Computed values

Compound & Symmetry & measured & Method & E_f [eV/atom] \\
\hline
(C2H3N)2(Br2) & C2/m, monoclinic & - & r2SCAN+rVV10 & -0.01 \\
TlLuF4 & Pnma & - & HSE06 hybrid DFT & -3.39 \\
Re2Rh2Ir & Cmcm & - & r2SCAN meta-GGA & -0.22 \\
jadeite (NaAlSi2O6) & C2/c & formation enthalpy = -3030.9 kJ/mol, or -3.1413 eV/atom (jadeite, 298 K) & DFT (PBE) & -2.72 \\
Ba3F5MnSb & P4/nmm, tetragonal & - & r2SCAN+U & -3.34 \\
CsScTe2 & P63/mmc, hexagonal & - & DFT (PBE) & -1.24 \\
FeLu2Na2O5 & P1, triclinic & - & r2SCAN+U & -2.78 \\
Na2PdSb2 & Cmcm, orthorhombic & - & HSEsol & -0.49 \\
BaS·6H2O & Pmm2 & - & r2SCAN+rVV10 & -1.18 \\
B6Ti2W & P6/mmm, hexagonal & - & DFT (PBE) & -0.79 \\
FeNaO2 & Cmc21, orthorhombic & FeNaO2 (phase not stated): formation enthalpy = -706.1 kJ/mol (298.15 K) & r2SCAN+U & -1.78 \\
Ga3IrU2 & Pmma, orthorhombic & - & DFT (PBE) & -0.34 \\